Computed values

r2SCAN run on CuNi9O10 [P-1] finished: energy of formation = -1.10 eV/atom
r2SCAN run on monoclinic Pt2NiLiO6(001) surface [C2/m, #12], slab: large finished: adsorption energy of O by r2SCAN = 3.612 eV
DD-r²SCANH with spin-orbit coupling run on CuBC4N4 [P-43m] finished: calculated band gap = 6.31 eV
r2SCAN run on triclinic RhBi17Y6O36 [P1, #1] (remark: the magnetic order is undecided) finished: net moment = 0.03 μB/atom
r2SCAN run on rhombohedral Mg2Ge3O8 [R-3m, #166] finished: net moment = 0.00 μB/atom
HSE06 run on monoclinic AlGaBaO4 [C2, #5] finished: calculated band gap = 5.36 eV
r2SCAN run on B13C2 [R-3m], (02-21) surface finished: surface energy = 2.95 J/m2
r²SCAN+U run on monoclinic TiMnLiO4(001) surface [C2/c, #15] finished: adsorption energy of CO on a metal or metalloid ion = -0.33 eV
r2SCAN run on orthorhombic NiDySi2 [Cmcm, #63] finished: density = 7.18 g/cm³, energy above competing phases = -29 meV/atom, states at Fermi level = 0.34 per eV per atom
r2SCAN run on hexagonal Sc5Ge3 [P63/mcm, #193] finished: density = 4.57 g/cm³, energy above competing phases = -98 meV/atom, cohesive energy = 4.89 eV/atom, states at Fermi level = 0.55 per eV per atom
r2SCAN run on KNaLaNbO5 [P4/nmm] finished: density = 4.47 g/cm³, energy above competing phases = -23 meV/atom, cohesive energy = 5.87 eV/atom
HSE06 run on tetragonal indium monoxide [I4/mmm, #139] finished: volume = 18.2 Å³/atom
HSE06 run on rhombohedral W3HfRb2O12 [R-3m, #166] finished: calculated band gap = 3.97 eV
PET-MAD corrected by r²SCAN+rVV10, by classical dynamics run on SrInI3 [Cmcm], element: I, temperature: 600, vacancies: 2 finished: log10 of I's tracer diffusion coefficient (or its upper limit) at 600 K with 2% of its sites empty, in dynamics under a potential corrected by DFT = -7.42 cm²/s, log10 of I's ionic conductivity (or its upper limit) at 600 K with 2% of its sites empty, in dynamics under a potential corrected by DFT = -2.74 S/cm, activation energy of I's diffusion with 2% of its sites empty, in dynamics under a potential corrected by DFT = 0.03 eV
HSE06 with spin-orbit coupling where it matters, over all directions run on triclinic rhenium tetraphosphide [P-1, #2], carriers: electrons finished: mean electron mass = 0.26 m_e
r2SCAN run on tetragonal AgPt4Fe3 [P4/mmm, #123] finished: bulk modulus = 209 GPa
r2SCAN run on Ta2NbRh3 [Pmma], (100) surface finished: surface energy = 2.36 J/m2
r2SCAN run on Sr3Ir2O7 [P2/c], (100) surface finished: ionization energy = 2.16 eV
r²SCAN+rVV10 run on orthorhombic Y3SiN2(101) surface [Pmmn, #59] finished: surface energy = 1.53 J/m2
r2SCAN run on tetragonal RuV2(211) surface [I4/mmm, #139] finished: surface energy = 3.29 J/m2
r2SCAN run on cubic PdRuNb6(100) surface [Pm-3, #200] finished: adsorption energy of whole H2O in r2SCAN = -0.96 eV
r²SCAN+rVV10 run on hexagonal Al5Sr4Na3 [P63/mmc, #194] (remark: with most of the surface rearranged) finished: elongation of the equilibrium shape = 1, flatness of the equilibrium shape = 1.92, share of the equilibrium shape on its main form of face = 48 %, mean surface energy of the equilibrium shape = 0.44 J/m², formation energy of a 5 nm particle = -0.022 eV per atom, sphericity of the equilibrium shape = 0.85
r²SCAN, with the LDA for the positron run on orthorhombic Cu4Er3Ge4 [Immm, #71] finished: positron lifetime in the perfect crystal = 145 ps
r²SCAN+rVV10 run on Mg3In2Se6 [R3] finished: binding energy of a hydrogen-like donor = 42.4 meV, orbital radius of a hydrogen-like donor = 20.2 Å, static permittivity that screens a point charge = 8.4
an optimally tuned hybrid with spin-orbit coupling run on orthorhombic Al2YN3 [Cmc21, #36] finished: calculated band gap = 3.89 eV
r2SCAN run on orthorhombic strontium pyrotantalate [Cmc21, #36] finished: energy of formation = -3.33 eV/atom
RPBE run on hexagonal ZnCuBa2(0001) surface [P63/mmc, #194] finished: adsorption energy of H by RPBE = -0.35 eV
r2SCAN run on orthorhombic Be31CuO32 [Fmm2, #42] (remark: the magnetic order is undecided) finished: largest atomic moment = 0.67 μB, magnetisation = 0.03 T, lead of parallel spins over the best other order = 0.0 meV per magnetic atom
r2SCAN run on rhombohedral Zn16AuHo2(11-20) surface [R3m, #160] finished: surface energy = 1.26 J/m2
r2SCAN run on orthorhombic Sc6SiS4 [Cmcm, #63], neutral sulfur vacancy (V_S), in the sulfur-rich limit finished: defect formation energy = 4.42 eV
HSE06 run on AgZn2O(BO3) [P21/c] finished: energy of formation = -1.55 eV/atom
HSE06 run on hexagonal CaSHBr [P63mc, #186] finished: calculated least direct gap = 5.34 eV